Computed values

r²SCAN+rVV10 run on CoCp2 adsorbed on bare Rh(111), molecular adsorption, coverage 1.01 nm⁻² (remark: partly dissociated, with a bond stretched by over 18%) finished: net atoms-in-molecules (Bader) charge on the adsorbate = -0.13 e, adsorbate magnetic moment, Hirshfeld spin analysis, magnitude = 1.73 Bohr magnetons
r²SCAN+rVV10 run on OH at the α-quartz SiO₂(0001) surface, F density 9.7 per nm², molecular adsorption, coverage 0.70 nm⁻² finished: net atoms-in-molecules (Bader) charge on the adsorbate = -0.01 e, vacuum level shift ΔE_vac due to adsorption = -0.06 eV, adsorbate magnetic moment, Hirshfeld spin analysis, magnitude = 0.96 Bohr magnetons